Calculations on monoclinic cesium ozonide (CsO3) (No. 14) with TASK yield a density of states N(E) averaged over approximately EF ± 0.4 eV of 0.672 states/eV per atom.
Calculations on a Mg substitutional on Zn (MgZn) in tetragonal ZnRu2Cr (No. 123) (25% Mg) with DFT (PBEsol) yield a density of states N(E) averaged over approximately EF ± 0.4 eV of 0.858 states/eV per atom.
With DFT (r2SCAN), we obtain for a Sn substitutional on Ti (SnTi) (site 1 of 3) in monoclinic Ti5MgN6 (No. 12) (1 in 15) a density of states N(E) averaged over approximately EF ± 0.4 eV of 0.294 states/eV per atom.
With DFT (PBEsol), we obtain for a neutral Au-on-Ag antisite defect (AuAg) (next to 7 Ag, 2 Au and 2 Sn) in trigonal SnAg7Au3 (No. 156) (33-atom cell) a density of states N(E) averaged over approximately EF ± 0.4 eV of 0.288 states/eV per atom.